{"formula": "tetragonal CoNi2Al2", "sg": "I4/mmm", "xc": "DFT (r2SCAN)", "remark": "doubtful", "density of states N(E) averaged over approximately EF ± 0.2 eV [states/eV per atom]": 0.477}
{"formula": "orthorhombic V3Al", "sg": "Cmmm", "case": "neutral Al vacancy, 36-atom supercell", "xc": "DFT (r2SCAN)", "density of states N(E) averaged over approximately EF ± 0.4 eV [states/eV per atom]": 1.143}
{"formula": "trigonal Li2UBr6", "sg": "P-31c", "case": "two-dimensional (2D) nanosheet, number of layers: 1", "xc": "HSE06+D3(BJ)", "remark": "not the ground state", "ionization potential (IP) [eV]": 7.66}
{"formula": "hexagonal Ba4SrGaAl5", "sg": "P-6m2", "xc": "DFT-PBEsol", "density of states N(E) averaged over approximately EF ± 0.4 eV [states/eV per atom]": 0.666}
{"formula": "tetragonal CaZrV2O8", "sg": "I-4m2", "xc": "DFT-PBEsol", "E_form [eV per atom]": -2.89}
{"formula": "Rh4CoGa5", "sg": "P4/mmm", "xc": "DFT (r2SCAN)", "remark": "doubtful; without LO-TO splitting", "ω_max(Γ) [cm⁻¹]": 248}
{"formula": "monoclinic ordered HfS0.25Se1.75", "sg": "Pm", "case": "Nb incorporated on the Hf sublattice (site 3 of 4), sublattice concentration 1/8", "xc": "r2SCAN+D3(BJ)", "calculated gap between the highest occupied and lowest unoccupied levels [eV]": 0.000}
{"formula": "(11-20)-oriented rhombohedral Sc4Ru2PdGa surface", "sg": "R-3m", "case": "film thickness 6.8 Å", "xc": "WC", "density of states N(E) averaged over approximately EF ± 0.2 eV [states/eV per atom]": 0.702}
{"formula": "LaPtGa2Al", "sg": "Imm2", "case": "(100) surface, 4.3 Å film", "xc": "hybrid DFT (HSE06)", "density of states N(E) averaged over approximately EF ± 0.2 eV [states/eV per atom]": 0.744}
{"formula": "ilmenite zinc metastannate", "case": "Fe incorporated on the Sn sublattice, sublattice concentration 1/8", "xc": "DFT (r2SCAN)", "cell parameter a [Å]": 5.265, "length of lattice vector c [Å]": 14.03, "avg. dopant–NN distance (6 neighbors) [Å]": 1.969, "lattice volume change on a per-atom basis [%]": -1.524}
{"formula": "rhombohedral BaSrBiSbO6", "sg": "R3", "case": "La incorporated on the Ba sublattice, sublattice concentration 1/4", "xc": "hybrid DFT (HSE06)", "calculated widest band gap in the vicinity of the Fermi level [eV]": 2.824, "calculated gap between the highest occupied and lowest unoccupied levels [eV]": 0.000}
{"formula": "(110)-oriented cubic TiW3 surface", "sg": "Fm-3m", "case": "film thickness 6.7 Å", "xc": "r2SCAN+SOC", "workfunction [eV]": 4.81}
{"formula": "(11-20)-oriented rhombohedral BeCd3S2Te2 surface", "sg": "R3m", "case": "film thickness 6.3 Å", "xc": "HSE12", "ionization potential (IP) [eV]": 6.25}
{"formula": "hexagonal CoNiAs", "sg": "P-62m", "case": "neutral interstitial H atom, 27-atom supercell", "xc": "hybrid DFT (HSE06)", "density of states N(E) averaged over approximately EF ± 0.4 eV [states/eV per atom]": 0.267}
{"formula": "nickel orthosilicate spinel", "case": "Fe incorporated on the Ni sublattice, sublattice concentration 1/8", "xc": "r2SCAN50", "calculated widest band gap in the vicinity of the Fermi level [eV]": 7.764, "calculated gap between the highest occupied and lowest unoccupied levels [eV]": 7.764, "total spin moment ms of the cell [Bohr magnetons]": 18, "maximum site-projected spin moment [Bohr magnetons]": 3.736}
{"formula": "(111)-oriented cubic IrRh3 surface", "sg": "Pm-3m", "case": "film thickness 10.9 Å", "xc": "HSE12s", "workfunction [eV]": 5.04}
{"formula": "orthorhombic Y2Ni3TiGe4", "sg": "C222", "case": "Ga incorporated on the Ge sublattice (site 1 of 3), sublattice concentration 1/12", "xc": "MVS", "density of states N(E) averaged over approximately EF ± 0.4 eV [states/eV per atom]": 0.469}
{"formula": "(010)-oriented orthorhombic K2BC3N3 surface", "sg": "Fdd2", "case": "film thickness 13.3 Å", "xc": "hybrid DFT (HSE06)", "calculated bandgap energy [eV]": 3.19}
{"formula": "tetragonal La2RhNi3Si4", "sg": "P-4m2", "case": "neutral Si vacancy (site 1 of 3), 30-atom supercell", "xc": "DFT-PBEsol", "density of states N(E) averaged over approximately EF ± 0.4 eV [states/eV per atom]": 0.635}
{"formula": "triclinic La6Ge3I5", "sg": "P-1", "xc": "r2SCAN+D3(BJ)-ATM", "density of states N(E) averaged over approximately EF ± 0.4 eV [states/eV per atom]": 0.247}
{"formula": "triclinic Sn4GeSSe9", "sg": "P1", "case": "neutral Se interstitial, pure-element reservoirs, 30-atom supercell", "xc": "rVV10", "remark": "doubtful", "E_form [eV]": 0.83}
{"formula": "tetragonal MgAg2GeO4", "sg": "I-4", "xc": "DFT (r2SCAN)", "average electron effective mass [m₀]": 0.30}
{"formula": "(11-20)-oriented trigonal CsInVCl6 surface", "sg": "P312", "case": "film thickness 13.0 Å", "xc": "DFT-PBEsol", "remark": "not the ground state", "EA [eV]": 4.11}
{"formula": "(001)-oriented orthorhombic K2Pd3Te4 surface", "sg": "Fmmm", "case": "film thickness 13.5 Å", "xc": "revTPSS", "calculated bandgap energy [eV]": 0.50}
{"formula": "(11-20)-oriented trigonal In4NP3 surface", "sg": "P3m1", "case": "film thickness 6.0 Å", "xc": "PBEsol+D3", "EA [eV]": 4.38}
{"formula": "chalcopyrite ZnGeSb2", "sg": "I-42d", "xc": "DFT-PBEsol", "second-order elastic constant C44 [GPa]": 35.19, "highest Γ-point phonon frequency of the simulation cell [cm⁻¹]": 222.1, "VRH Poisson's ratio": 0.275, "longitudinal acoustic velocity (polycrystalline average) [km/s]": 3.972, "vt (polycrystal) [km/s]": 2.214, "ΘD (elastic) [K]": 241.5}
{"formula": "NiSi2 (nickel disilicide)", "case": "(311)-oriented film, around 15 Å in thickness", "xc": "DFT-PBEsol", "calculated bandgap energy [eV]": 0.00}
{"formula": "hexagonal La6PdIn2", "sg": "P-62m", "xc": "r2SCAN+SOC", "cell volume per atom [Å3/atom]": 31.9}
{"formula": "(010)-oriented monoclinic AgBi2S3Cl surface", "sg": "P2_1/m", "case": "film thickness 7.9 Å", "xc": "LAK", "remark": "doubtful: it includes the strain energy of another functional's geometry", "γ_surf [J m-2]": 0.34}
{"formula": "monoclinic MgCdZn2O4", "sg": "P2/m", "case": "Al incorporated on the Cd sublattice, sublattice concentration 1/4", "xc": "DFT-PBEsol", "calculated widest band gap in the vicinity of the Fermi level [eV]": 0.729, "calculated gap between the highest occupied and lowest unoccupied levels [eV]": 0.000}
{"formula": "La2Al2Ge", "sg": "Cmcm", "case": "(100) surface, 4.1 Å film", "xc": "rMS-RPBEl", "remark": "doubtful: the cells may differ in a second way, such as a distortion that only some of them made, so their differences needn't come from the stated change", "density of states N(E) averaged over approximately EF ± 0.2 eV [states/eV per atom]": 0.776}
{"formula": "CuHg2AlTe4", "sg": "Pmn21", "xc": "hybrid DFT (HSE06)", "calculated widest band gap in the vicinity of the Fermi level [eV]": 0.954, "calculated gap between the highest occupied and lowest unoccupied levels [eV]": 0.954}